Crystal	System	Theory	Bulk modulus B0 [GPa]	experiment
rock-salt PbTe	no spin	r²SCAN+rVV10	45	PbTe (rock-salt, Fm-3m): bulk modulus 41 GPa